PBEsol on rescaled r2SCAN geometries run on Cu (Fm-3m), F-P pair (F on Cu's site and P on Cu's site), 108-site supercell (remark: not checked against measurements; the two sharing one site, which wasn't tried, may be lower; only an order of magnitude, with no vibrational entropy) finished: log10 of the equilibrium association constant K = [XY]/([X][Y]) in dilute solution at 100 °C (pair and free-solute concentrations per host atom) = 3.4, log10 of the equilibrium association constant K = [XY]/([X][Y]) in dilute solution at 400 °C (pair and free-solute concentrations per host atom) = 1.8
DFT-r2SCAN run on Al (Fm-3m), defect pair of copper and off-center fluorine, each replacing one aluminum atom,, 108-site supercell (remark: not checked against measurements; may include binding to the vacancy beside F; may not be converged with the k-mesh; only an order of magnitude, with no vibrational entropy) finished: log10 of the equilibrium association constant K = [XY]/([X][Y]) in dilute solution at 100 °C (pair and free-solute concentrations per host atom) = 2.2, log10 of the equilibrium association constant K = [XY]/([X][Y]) in dilute solution at 400 °C (pair and free-solute concentrations per host atom) = 1.7